r²SCAN run on ruthenium monoaluminide (No. 221), vacancy-assisted silver migration, on the Ru sublattice, in a pair with one Ru vacancy (remark: this method missed its lab check; an upper bound) finished: activation energy for diffusion with a frozen-in vacancy concentration = 2.12 eV
r²SCAN run on hafnium(III) nitride (No. 225), vacancy-assisted sodium migration, on the Hf sublattice, in a pair with one Hf vacancy (remark: this method missed its lab check) finished: activation energy for diffusion with a frozen-in vacancy concentration = 4.19 eV